Formula  Space group  System  Functional  Remark  Result
SnGe₄Se₆  C2/m  -  HSE06  -  E_form -0.21 eV atom⁻¹
intermetallic Pt₃Ni₂Cd  P4/mmm  -  PBEsol  -  mean density of states in a window of roughly ±0.2 eV centred on EF 1.113 states/eV per atom; spin polarization around the Fermi energy -42.09 %; Hill shear modulus 72.98 GPa; VRH Young's modulus 197.0 GPa; elastic constant C11 324.0 GPa; elastic constant C12 145.9 GPa
strontium bismuth oxide (Sr₅Bi₂O₂)  P4/mmm  -  HSE06  -  theoretical E_gap 1.19 eV
cadmium gold silicide (Cd₂Au₃Si)  R3̄m  -  MN12-L  -  mean density of states in a window of roughly ±0.2 eV centred on EF 0.383 states/eV per atom
strontium iridium aluminum silicide (Sr₂Ir₂AlSi)  P4mm  -  PBEsol  without LO-TO splitting  top zone-centre optical mode 357 cm^-1
KSr2SbO  P4/mmm  -  PBEsol  -  elastic constant C13 15.38 GPa; elastic constant C33 98.86 GPa; elastic constant C44 27.43 GPa; Poisson's ratio (Voigt–Reuss–Hill average) 0.205; longitudinal sound velocity vl (polycrystalline) 4.490 km/s; transverse elastic wave velocity in the polycrystal 2.735 km/s
scandium telluride (Sc₂Te)  P4/nmm  -  PBEsol  -  E_form -0.74 eV atom⁻¹
4H-germanium  P6₃/mmc  input structure in space group P63/mmc  r²SCAN-L  -  energy relative to the diamond cubic phase 11.50 meV atom⁻¹
SrPbWMoO₈  I4̄  -  mBJ  -  electron effective mass m* 1.94 m₀
Ga₂NP  Pmc2₁  using the Al₂NP cell parameters  r2SCAN  -  mean NN distance 2.042 Å; Ga-site bond length averaged over the 2 nearest neighbours 1.978 Å
TiHfSSe₃  P3m1  under 1.5 GPa  r²SCAN+rVV10  -  mean density of states in a window of roughly ±0.2 eV centred on EF 0.108 states/eV per atom
Ti₃S₃Se₂Te  R3  +3.6% [0001] uniaxial strain  AM05  -  mean density of states in a window of roughly ±0.2 eV centred on EF 0.351 states/eV per atom
Sr₄SeS₂Te  Pmmm  -  PBEsol  doubtful  electron effective mass m* 0.36 m₀
In2Sn  P63/mmc  -  PBEsol  -  frequency of the lowest Γ-point optical mode (negative values denote imaginary frequencies) 11.77 cm^-1
TaAgAl  Imma  -  EAM (force field)  -  frequency of the lowest Γ-point optical mode (negative values denote imaginary frequencies) -68.27 cm^-1
Ga₃NAs₂  P3m1  under 6 GPa  r2SCAN  -  atomic volume 17.7 Å3/atom